When TiV$_2$PtN in P4/mmm is calculated with r²SCAN, the mean Bader charge (Ti) is 1.59 e, the mean Bader charge (V) is 1.21 e, the mean Bader charge (Pt) is -2.13 e and the mean Bader charge (N) is -1.88 e.